DFT results

Mg4CuAl [I422]; r²SCAN; resistivity at 300 K 9 μΩ cm